First-principles data

## Cu2NiAl2B2 (Cmmm)
OFR2 results
DOS near EF (about ±0.2 eV): 0.309 states/eV per atom

## ordered FeSn₀.₅Si₀.₅ (P4/mmm, no. 123)
PBEsol+SOC results
DOS near EF (about ±0.2 eV): 0.540 states/eV per atom

## Pd7Al (Fm-3m)
DFT-PBEsol results
DOS near EF (about ±0.2 eV): 1.327 states/eV per atom
polycrystalline shear modulus in the Voigt-Reuss-Hill approximation: 62.06 GPa
Young's modulus (Voigt–Reuss–Hill average): 168.7 GPa
single-crystal elastic constant C11: 248.1 GPa
single-crystal elastic constant C12: 174.8 GPa
single-crystal elastic constant C44: 88.32 GPa

## BeCu₂GeSe₄ (I4̄2m, no. 121)
DFT-PBEsol results
DOS near EF (about ±0.2 eV): 0.102 states/eV per atom